DFT results

[DFT (PBEsol)] InNbSc [I4mm, tetragonal]: density of states N(E) averaged over approximately E_F ± 0.2 eV = 1.056 states/eV per atom, average Fermi velocity = 2.376 10⁵ m/s, Drude plasma energy ħω_p averaged over directions = 3.281 eV, intraband plasma frequency ω_p (E ∥ ab) = 3.852 eV, c-axis Drude plasma frequency = 1.620 eV, (ρλ)_avg over directions = 13.64 10⁻¹⁶ Ω m²
[DFT (PBEsol)] Cu₂AgPd₃ [P4/mmm, tetragonal]: density of states N(E) averaged over approximately E_F ± 0.2 eV = 0.944 states/eV per atom, G_VRH = 41.28 GPa, VRH-averaged elastic modulus E = 114.7 GPa, stiffness matrix element C11 = 196.0 GPa, stiffness matrix element C12 = 150.2 GPa, stiffness matrix element C13 = 168.9 GPa
[WC] ordered Ta₀.₅Nb₀.₅W [C2/m, monoclinic]: density of states N(E) averaged over approximately E_F ± 0.2 eV = 0.750 states/eV per atom, average Fermi velocity = 6.207 10⁵ m/s
[HSE06 hybrid DFT] Sn₃Ge₄C [P3m1, trigonal], at 1.5 GPa: density of states N(E) averaged over approximately E_F ± 0.2 eV = 0.084 states/eV per atom
[r2SCAN meta-GGA] HfSi4C5 [Cm], on the lattice of GeSi4C5: density of states N(E) averaged over approximately E_F ± 0.2 eV = 0.243 states/eV per atom
[BEEF-vdW] YAgGe [P63mc]: density of states N(E) averaged over approximately E_F ± 0.2 eV = 0.149 states/eV per atom
[r2SCAN meta-GGA] AlMo₃Zr₂ [R3̄m, rhombohedral]: density of states N(E) averaged over approximately E_F ± 0.2 eV = 0.873 states/eV per atom, Drude plasma energy ħω_p averaged over directions = 5.070 eV, intraband plasma frequency ω_p (E ∥ ab) = 5.541 eV, c-axis Drude plasma frequency = 3.966 eV, ρ_0λ within the basal plane = 7.895 10⁻¹⁶ Ω m², (ρλ)_c = 14.88 10⁻¹⁶ Ω m²
[DFT (PBEsol)] CSi₃ [R3m, rhombohedral]: density of states N(E) averaged over approximately E_F ± 0.2 eV = 0.220 states/eV per atom, average Fermi velocity = 7.644 10⁵ m/s